First-principles data

[LAK on r²SCAN geometries] low-density a-InGaZnO4 model with ρ = 5.24 g·cm⁻³, O atom (bonded to 2 In and 1 Ga; 3.12 Å from the defect) at interstitial H (charge -1; as H on metal; nearest metals Zn at 1.6 Å, Zn at 1.7 Å, Ga at 3.0 Å, In at 3.1 Å and Zn at 3.1 Å) (remark: such values missed their lab check; a learned potential made the glass; usually not the lowest form at this charge; includes a lasting rearrangement of the glass; the sign means little, as η is near 1): C_Q (e²qQ/h) of ¹⁷O = 4.07 MHz